Within HISS, a Si dangling bond (backed by three Si, a centre of the Pb family) near the interface of SiO₂/Si(001) interface (0.9 Å into the Si from interface 1, total charge 0, reaction: Si-Cl + H2O → Si-OH + HCl) (remark: one path at one site in one model; the products have a lower arrangement; not checked against measurements) is found to have an E_final − [E(isolated neutral passivated site) + E(H₂O, gas)] of 1.58 eV.